Calculated properties

Ag1 Pd1 Sr2 (P4/mmm, no. 123) by GGA-PBEsol -> average volume per atom 26.2 A^3/atom
InGa6P5As2 (R3m), neutral P vacancy (site 1 of 5), 42-atom cell, from the pure elements by r²SCAN -> formation enthalpy 3.90 eV
S3 Se7 Sn3 Zr2 (P1, no. 1), neutral Sn vacancy (site 1 of 3), 30-atom cell by EV93 -> theoretical largest gap near E_F 0.653 eV, theoretical ε(lowest unoccupied) − ε(highest occupied) 0.000 eV
Al1 Cu5 Zn2 (I4/mmm, no. 139), (100) surface, 7.4 Å film by GGA-PBEsol -> vacuum work function 4.48 eV
Mg2 Sn5 (P4/mbm, no. 127), (100) surface, 10.4 Å film by DFT-LDA (remark: doubtful) -> electronic density of states near the Fermi level (within about 0.2 eV) 0.458 states/eV per atom
Co3 Fe1 Pd3 (Imm2, no. 44), (100) surface, 4.0 Å film by EAM (force field) -> surface energy σ 1.99 J m⁻²
Sc4InGaN2 (P-6m2) by SevenNet-l3i5 (machine-learned potential) -> elastic stiffness coefficient c44 57.01 GPa, Poisson's ratio (Voigt–Reuss–Hill average) 0.296, polycrystalline P-wave velocity 5.932 km/s, shear sound speed (polycrystalline) 3.193 km/s, Debye temperature (elastic) 416.2 K
Cu4 Sn1 Zn1 (F-43m, no. 216), substitutional As on the Sn site, 1 in 4 by GGA-PBEsol (remark: doubtful) -> ΔE_sub 0.62 eV
Zr2ZnN (Cmcm), (100) surface, 4.9 Å film by r2SCAN+SOC -> surface energy σ 2.12 J m⁻²
KNaHgTe2 (I-4m2), neutral K vacancy, 25-atom cell, from the pure elements by GGA-PBEsol -> formation enthalpy 2.67 eV
Mg2Cu3Ge (R-3m), As substituting for Ge, 1 in 4 by vdW-DF-cx (remark: doubtful: it includes the strain energy of another functional's geometry) -> ΔE_sub 0.18 eV
Co3 Ru2 (Immm, no. 71) by GGA-PBEsol -> net magnetization 0.83 μB/atom